Simulation summary

Mg3CdO4 (space group Pmmm), +0.75% uniaxial strain along [100]
functional: DFT-HSE06
volume per atom: 10.4 A^3/atom